transition-state theory on rev-vdW-DF2//r2SCAN+rVV10 run on bare TiN(100), reaction Ru(EtCp)2 → C14H17Ru* + H* (by C-H scission, on the surface's metal atoms; Ru(EtCp)2 = bis(ethylcyclopentadienyl)ruthenium) at a full inhibitor layer of butylamine (bound by BuNH2 → C4H10N* + ½ H2; 5.6 per nm²), 1.78 nm² cell, gas at 10 Pa (remark: not checked against measurements; a higher saddle may lie on the way; assumes that the H is carried off; from a constrained structure, not a true saddle; its electronic state is in doubt; other bonds change too; with estimated vibrations) finished: log10 of the net rate per site in s⁻¹ at 150 °C, for this reaction in the absence of competing ones = -29.9, log10 of the net rate per site in s⁻¹ at 250 °C, for this reaction in the absence of competing ones = -24.4, log10 of the net rate per site in s⁻¹ at 350 °C, for this reaction in the absence of competing ones = -20.6
transition-state theory on rev-vdW-DF2//r2SCAN+rVV10 run on a-HfO2 with an OH site density of 6.7 sites/nm², reaction Hf(NMe2)4 → HfC8H24N4(H)* (in which the surface's O-H bond parts, with what it took from the surface in brackets; Hf(NMe2)4 = tetrakis(dimethylamido)hafnium) at a full inhibitor layer of 1,2,4-triazole (bound by triazole + OH* → C2H2N3* + H2O; 4.2 per nm²), less one molecule per cell,, 1.19 nm² cell, gas at 10 Pa (remark: not checked against measurements; one patch of a glass that a learned potential made; other bonds change too; the product can fall back, so it assumes a further step that takes 1 s; with estimated vibrations) finished: log10 of the net rate per site in s⁻¹ at 150 °C, for this reaction in the absence of competing ones = -0.8, log10 of the net rate per site in s⁻¹ at 250 °C, for this reaction in the absence of competing ones = -4.6, log10 of the net rate per site in s⁻¹ at 350 °C, for this reaction in the absence of competing ones = -7.2
transition-state theory on rev-vdW-DF2//r2SCAN+rVV10 run on methyl-terminated amorphous SiO2 with residual OH (2.8 Si-CH3 and 1.4 OH per nm²), a model of SiOCH, reaction O-H* + Ru(acac)2(CO)2 → O-Ru(acac)(CO)2* + Hacac (Ru(acac)2(CO)2 = bis(acetylacetonato)dicarbonylruthenium) at a full inhibitor layer of (dimethylamino)trimethylsilane (bound by SiMe3(NMe2) + H* → SiC3H9* + C2H7N; 0.7 per nm²), 1.45 nm² cell, gas at 10 Pa (remark: not checked against measurements; from a constrained structure, not a true saddle; one patch of a glass that a learned potential made; the slab may have a lower form; the top may be a constrained point on the way into the layer; with estimated vibrations) finished: log10 of the net rate per site in s⁻¹ at 150 °C, for this reaction in the absence of competing ones = -19.9, log10 of the net rate per site in s⁻¹ at 250 °C, for this reaction in the absence of competing ones = -16.7, log10 of the net rate per site in s⁻¹ at 350 °C, for this reaction in the absence of competing ones = -14.5
transition-state theory on optB88-vdW//r2SCAN+rVV10 run on bare (110) face of tungsten, reaction MoO2Cl2 → MoO2Cl2* (between the inhibitors) at a full inhibitor layer of acetylacetone (enol) (bound by Hacac → C5H7O2* + ½ H2; 2.7 per nm²), 1.48 nm² cell, gas at 10 Pa (remark: not checked against measurements; from a constrained structure, not a true saddle; the top may be a constrained point on the way into the layer; with estimated vibrations) finished: log10 of the net rate per site in s⁻¹ at 250 °C, for this reaction in the absence of competing ones = 0.0, log10 of the net rate per site in s⁻¹ at 400 °C, for this reaction in the absence of competing ones = -0.1, log10 of the net rate per site in s⁻¹ at 550 °C, for this reaction in the absence of competing ones = -0.2
transition-state theory on optB88-vdW//r2SCAN+rVV10 run on bare Ru(0001), reaction Ru(EtCp)2 → C14H17Ru* + H* (by C-H scission; Ru(EtCp)2 = bis(ethylcyclopentadienyl)ruthenium) at a full inhibitor layer of 2,2,6,6-tetramethyl-3,5-heptanedione (enol) (bound by Hthd → C11H19O2* + ½ H2; 1.9 per nm²), 1.57 nm² cell, gas at 10 Pa (remark: not checked against measurements; an unconfirmed saddle; assumes that the H is carried off; with estimated vibrations) finished: log10 of the net rate per site in s⁻¹ at 150 °C, for this reaction in the absence of competing ones = -11.1, log10 of the net rate per site in s⁻¹ at 250 °C, for this reaction in the absence of competing ones = -9.3, log10 of the net rate per site in s⁻¹ at 350 °C, for this reaction in the absence of competing ones = -8.1
transition-state theory on optB88-vdW//r2SCAN+rVV10 run on a-Al2O3 with an OH site density of 7.2 sites/nm², reaction SiCl4 → SiCl3* + Cl*, 1.11 nm² cell, gas at 10 Pa (remark: r2SCAN+rVV10 missed its lab check on sticking probabilities; a higher saddle may lie on the way; a product has no bond to the surface, and might desorb; includes a surface proton's move; one patch of a glass that a learned potential made; other bonds change too; the product can fall back, so it assumes a further step that takes 1 s; the slab has a lower form; with estimated vibrations) finished: log10 of the net rate per site in s⁻¹ at 150 °C, for this reaction in the absence of competing ones = -1.1, log10 of the net rate per site in s⁻¹ at 250 °C, for this reaction in the absence of competing ones = -3.5, log10 of the net rate per site in s⁻¹ at 350 °C, for this reaction in the absence of competing ones = -5.1, log10 of the net rate per site in s⁻¹ at 450 °C, for this reaction in the absence of competing ones = -6.2
transition-state theory on HSE06-D3(BJ)//r2SCAN+rVV10 run on a-TiO2 with an OH site density of 4.1 sites/nm², reaction O-H* + MoCl5 → O-MoCl4* + HCl at a full inhibitor layer of bis(dimethylamino)dimethylsilane (bound by SiMe2(NMe2)2 + H* → SiC4H12N* + C2H7N; 2.0 per nm²), less one molecule per cell,, 1.46 nm² cell, gas at 10 Pa (remark: not checked against measurements; one patch of a glass that a learned potential made; with estimated vibrations) finished: log10 of the net rate per site in s⁻¹ at 250 °C, for this reaction in the absence of competing ones = 3.1, log10 of the net rate per site in s⁻¹ at 400 °C, for this reaction in the absence of competing ones = 3.7, log10 of the net rate per site in s⁻¹ at 550 °C, for this reaction in the absence of competing ones = 3.1
transition-state theory on optB88-vdW//r2SCAN+rVV10 run on bare (111) face of copper, reaction Hf(OtBu)4 → C16H35HfO4* + H* (by C-H scission; Hf(OtBu)4 = tetrakis(tert-butoxo)hafnium) at a full inhibitor layer of acetylacetone (enol) (bound by Hacac → C5H7O2* + ½ H2; 2.7 per nm²), 1.48 nm² cell, gas at 10 Pa (remark: not checked against measurements; assumes that the H is carried off; the inhibitors move aside, over an unknown barrier; with estimated vibrations) finished: log10 of the net rate per site in s⁻¹ at 150 °C, for this reaction in the absence of competing ones = -10.8, log10 of the net rate per site in s⁻¹ at 250 °C, for this reaction in the absence of competing ones = -9.8, log10 of the net rate per site in s⁻¹ at 350 °C, for this reaction in the absence of competing ones = -9.1
transition-state theory on HSE06-D3(BJ)//r2SCAN+rVV10 run on amorphous MoO3, OH coverage 4.1 nm⁻² (native MoOx model), reaction O-H* + HfCl4 → O-HfCl3* + HCl at a full inhibitor layer of aniline (bound by aniline + OH* → C6H6N* + H2O; 2.7 per nm²), less one molecule per cell,, 1.46 nm² cell, gas at 10 Pa (remark: not checked against measurements; a structure isn't fully relaxed; from a constrained structure, not a true saddle; one patch of a glass that a learned potential made; with estimated vibrations) finished: log10 of the net rate per site in s⁻¹ at 150 °C, for this reaction in the absence of competing ones = 4.2, log10 of the net rate per site in s⁻¹ at 250 °C, for this reaction in the absence of competing ones = 4.1, log10 of the net rate per site in s⁻¹ at 350 °C, for this reaction in the absence of competing ones = 4.0
transition-state theory on rev-vdW-DF2//r2SCAN+rVV10 run on amorphous Si3N4 with surface densities of 4.3 NH2 and 4.3 NH per nm², reaction [C5H7O2]* + Ru(dmbd)(CO)3 → [C5H7O2]Ru(dmbd)(CO)2* + CO (Ru(dmbd)(CO)3 = tricarbonyl(2,3-dimethylbutadiene)ruthenium) at a full inhibitor layer of acetylacetone (enol) (bound by Hacac + NH2* → C5H7O2* + NH3; 3.4 per nm²), less one molecule per cell,, 1.16 nm² cell, gas at 10 Pa (remark: not checked against measurements; an unconfirmed saddle; its edge-sharing tetrahedra may be unusually reactive; one patch of a glass that a learned potential made; the slab has a lower form; with estimated vibrations) finished: log10 of the net rate per site in s⁻¹ at 150 °C, for this reaction in the absence of competing ones = -14.9, log10 of the net rate per site in s⁻¹ at 250 °C, for this reaction in the absence of competing ones = -12.1, log10 of the net rate per site in s⁻¹ at 350 °C, for this reaction in the absence of competing ones = -10.2
transition-state theory on optB88-vdW//r2SCAN+rVV10 run on hydroxylated m-ZrO2(-111) surface (4.5 bridging OH/nm²), reaction C6H11O* + H2 → C6H12O + H* at a full inhibitor layer of 3-hexyne (bound by hexyne + H* → C6H11*; 3.0 per nm²), 1.33 nm² cell, gas at 10 Pa (remark: r2SCAN+rVV10 missed its lab check on layers' densities and losses; a higher saddle may lie on the way) finished: log10 of the net rate per site in s⁻¹ at 150 °C, for this reaction in the absence of competing ones = -18.7, log10 of the net rate per site in s⁻¹ at 250 °C, for this reaction in the absence of competing ones = -13.4, log10 of the net rate per site in s⁻¹ at 350 °C, for this reaction in the absence of competing ones = -9.9, log10 of the net rate per site in s⁻¹ at 450 °C, for this reaction in the absence of competing ones = -7.6
transition-state theory on r2SCAN+rVV10 run on bare Mo(110), reaction HexSH → C6H13S* + H* (by S-H scission; HexSH = hexanethiol), 1.12 nm² cell, gas at 10 Pa (remark: this method missed its lab check on sticking probabilities; an upper limit; no saddle was found) finished: log10 of the net rate per site in s⁻¹ at 150 °C, for this reaction in the absence of competing ones = 4.4, log10 of the net rate per site in s⁻¹ at 250 °C, for this reaction in the absence of competing ones = 4.3, log10 of the net rate per site in s⁻¹ at 350 °C, for this reaction in the absence of competing ones = 4.3, log10 of the net rate per site in s⁻¹ at 450 °C, for this reaction in the absence of competing ones = 4.3
transition-state theory on ωB97M-V//r2SCAN+rVV10 run on Si(100)-(2×1), with one H on each dimer atom, reaction Ge2H6 → GeH2(GeH3)* + H* (opening one of the surface's Si-Si bonds), 1.18 nm² cell, gas at 10 Pa (remark: r2SCAN+rVV10 missed its lab check on sticking probabilities) finished: log10 of the net rate per site in s⁻¹ at 150 °C, for this reaction in the absence of competing ones = -24.8, log10 of the net rate per site in s⁻¹ at 250 °C, for this reaction in the absence of competing ones = -19.9, log10 of the net rate per site in s⁻¹ at 350 °C, for this reaction in the absence of competing ones = -16.5, log10 of the net rate per site in s⁻¹ at 450 °C, for this reaction in the absence of competing ones = -14.1
transition-state theory on HSE06-D3(BJ)//r2SCAN+rVV10 run on amorphous WO3 with 4.1 OH per nm² (a model of tungsten's native oxide), reaction [C4H9O3P]H* + MoCl5 → [C4H9O3P]MoCl4* + HCl at a full inhibitor layer of butylphosphonic acid (bound by BuPO3H2 + OH* → PC4H10O3* + H2O; 1.4 per nm²), 1.46 nm² cell, gas at 10 Pa (remark: not checked against measurements; a chelated product may be lower; no saddle was found; one patch of a glass that a learned potential made; the products lie above the transition state; with estimated vibrations) finished: log10 of the net rate per site in s⁻¹ at 250 °C, for this reaction in the absence of competing ones = 1.8, log10 of the net rate per site in s⁻¹ at 400 °C, for this reaction in the absence of competing ones = 1.9, log10 of the net rate per site in s⁻¹ at 550 °C, for this reaction in the absence of competing ones = 2.0
transition-state theory on optB88-vdW//r2SCAN+rVV10 run on a-Ta2O5 with an OH site density of 4.7 sites/nm², reaction MoCl5 → MoCl4* + Cl* at a full inhibitor layer of (dimethylamino)trimethylsilane (bound by SiMe3(NMe2) + H* → SiC3H9* + C2H7N; 3.9 per nm²), 1.27 nm² cell, gas at 10 Pa (remark: not checked against measurements; from a constrained structure, not a true saddle; includes a rearrangement of the surface; one patch of a glass that a learned potential made; the final products' energy is unknown; the slab has a lower form; with estimated vibrations) finished: log10 of the net rate per site in s⁻¹ at 250 °C, for this reaction in the absence of competing ones = -26.4, log10 of the net rate per site in s⁻¹ at 400 °C, for this reaction in the absence of competing ones = -20.5, log10 of the net rate per site in s⁻¹ at 550 °C, for this reaction in the absence of competing ones = -16.8